1. tetragonal Ca<sub>4</sub>CI<sub>4</sub> [I4/mmm, #139], external pressure of 1.5 GPa: PBEsol cell volume per atom 27.3 A^3/atom
2. hexagonal CoCu [P-6m2, #187], +2% uniaxial deformation along [11-20]: WC net spin moment 0.77 Bohr magnetons per atom
3. tetragonal Ga<sub>5</sub>P<sub>2</sub>As<sub>3</sub> [I-4m2, #119], +0.5% uniaxial deformation along [100]: PBE unit-cell parameter c 28.17 Å, ρ<sub>calc</sub> 4.669 g cm⁻³, average nearest-neighbor distance 2.441 Å, shortest Ga–X distance (X in the first shell) 2.409 Å, distance from Ga to its farthest first-shell neighbor 2.476 Å, average Poisson strain -0.106 %
4. CsCl-type HfRu: PBEsol (remark: doubtful) C<sub>12</sub> 121.7 GPa, ν<sub>VRH</sub> 0.291, isotropic aggregate V<sub>P</sub> 5.024 km/s, v<sub>t</sub> (polycrystal) 2.726 km/s, Debye characteristic temperature from elastic data 356.2 K
5. tetragonal AgAlMn<sub>2</sub>O<sub>6</sub> [P4/mmm, #123]: PBE highest spin magnetic moment among all atomic sites 2.686 μ_B
6. cubic MnCu<sub>2</sub>In [Fm-3m, #225]: MACE-MPA-0 (machine-learned potential) compression modulus 110 GPa
7. tetragonal CrTiN<sub>2</sub> [P4/mmm, #123], +3.6% strain along [001], no Poisson relaxation: PBEsol average nearest-neighbor distance 2.079 Å, shortest Ti–X distance (X in the first shell) 2.079 Å, distance from Ti to its farthest first-shell neighbor 2.140 Å
8. trigonal Pb<sub>3</sub>HfTi<sub>2</sub>O<sub>9</sub> [P-3m1, #164]: r2SCAN ρ<sub>calc</sub> 8.946 g cm⁻³, average nearest-neighbor distance 2.103 Å, unit-cell parameter a 5.651 Å, unit-cell parameter c 6.980 Å, avg. NN distance at the Pb site (12 neighbors) 2.838 Å